Computed values

SrSnHf2O6 (P4/mmm, No. 123) | DFT (PBEsol) | crystallographic density Dx 7.971 g/cm^3 | mean nearest-neighbor separation 2.214 Å | lattice parameter a 4.094 Å | c 8.193 Å | mean distance d_avg of the 12 nearest atoms from the Sr site 2.877 Å
Hf2TaTiO8 (Pmm2, No. 25) | DFT (PBEsol) | crystallographic density Dx 9.412 g/cm^3 | mean nearest-neighbor separation 2.011 Å | lattice parameter a 3.511 Å | cell length b 3.517 Å | c 10.20 Å | mean distance d_avg of the 4 nearest atoms from the Ta site 1.993 Å
KZn4AsO3 (P-6m2, No. 187) | DFT (PBE) | crystallographic density Dx 4.570 g/cm^3 | mean nearest-neighbor separation 2.122 Å | lattice parameter a 6.492 Å | c 4.217 Å | mean distance d_avg of the 6 nearest atoms from the As site 2.668 Å
In2AuSb (F-43m) | r2SCAN meta-GGA | crystallographic density Dx 9.315 g/cm^3 | mean nearest-neighbor separation 3.166 Å | lattice parameter a 7.313 Å | mean distance d_avg of the 8 nearest atoms from the In site 3.166 Å
Sn2S2SeTe (P3m1, No. 156) | rVV10 | crystallographic density Dx 5.175 g/cm^3 | mean nearest-neighbor separation 2.770 Å | lattice parameter a 3.886 Å | c 24.93 Å | mean distance d_avg of the 6 nearest atoms from the Sn site 2.988 Å
Ca6CP2Te (P4/mmm) | DFT (PBEsol) | crystallographic density Dx 2.532 g/cm^3 | mean nearest-neighbor separation 2.836 Å | lattice parameter a 5.203 Å | c 10.71 Å | mean distance d_avg of the 6 nearest atoms from the P site 2.666 Å
PbCdSe2 (Pmn21) | DFT (PBE) | crystallographic density Dx 6.774 g/cm^3 | mean nearest-neighbor separation 2.765 Å | lattice parameter a 4.416 Å | cell length b 11.40 Å | c 4.651 Å | mean radius of the first coordination shell around the selenium site 2.992 Å
rock-salt lanthanum arsenide (Fm-3m, No. 225) | DFT (PBE) | crystallographic density Dx 5.988 g/cm^3 | mean nearest-neighbor separation 3.095 Å | lattice parameter a 6.190 Å | mean distance d_avg of the 6 nearest atoms from the As site 3.095 Å [experiment: a = 6.14 Å (rock salt)]
Mn (Im-3m) | DFT-LDA | crystallographic density Dx 9.010 g/cm^3 | mean nearest-neighbor separation 2.361 Å | lattice parameter a 2.726 Å | mean distance d_avg of the 8 nearest atoms from the Mn site 2.361 Å [experiment: Mn (complex cubic, I-43m): density = 7300 kg/m³ (293 K)]
AgNi2In (F-43m, No. 216) | DFT (PBEsol) | crystallographic density Dx 9.899 g/cm^3 | mean nearest-neighbor separation 2.646 Å | lattice parameter a 6.111 Å | mean distance d_avg of the 8 nearest atoms from the Ni site 2.646 Å
ZrGeO4 (P-4m2) | DFT (PBE) | crystallographic density Dx 5.740 g/cm^3 | mean nearest-neighbor separation 1.959 Å | lattice parameter a 3.463 Å | c 5.497 Å | mean distance d_avg of the 4 nearest atoms from the Ge site 1.930 Å
tausonite (strontium titanium oxide), under biaxial strain of +1% in the (001) plane | DFT (PBEsol) | crystallographic density Dx 5.080 g/cm^3 | mean nearest-neighbor separation 2.114 Å | minimum distance from Sr to its nearest neighbors 2.761 Å | largest Sr–ligand distance in the first coordination shell 2.782 Å | out-of-plane strain normal to (001) -0.572 % [experiment: unstrained SrTiO3 (cubic, Pm-3m): density = 5.116 g/cm³ (single crystal, 293 K)]
Pb3WS6 (Fm-3m, No. 225) | DFT (PBE) | crystallographic density Dx 6.290 g/cm^3 | mean nearest-neighbor separation 2.643 Å | lattice parameter a 10.18 Å | mean radius of the first coordination shell around the lead site 3.428 Å
Hf3CoPd2Ge3 (Amm2, No. 38) | DFT (PBE) | crystallographic density Dx 11.44 g/cm^3 | mean nearest-neighbor separation 2.565 Å | lattice parameter a 3.863 Å | cell length b 11.78 Å | c 6.539 Å | mean radius of the first coordination shell around the hafnium site 2.896 Å
Ba2CaTeO6 (I4/m, No. 87) | DFT (PBE) | crystallographic density Dx 5.843 g/cm^3 | lattice parameter a 5.996 Å [experiment: Ba2CaTeO6 (perovskite-type, Fm-3m): density = 6.04 g/cm³ (X-ray density)]
Sr2ZnH6 (I4/mmm, No. 139) | DFT (PBEsol) | crystallographic density Dx 4.058 g/cm^3 | mean nearest-neighbor separation 2.048 Å | lattice parameter a 3.861 Å | c 13.54 Å | mean distance d_avg of the 8 nearest atoms from the Sr site 2.568 Å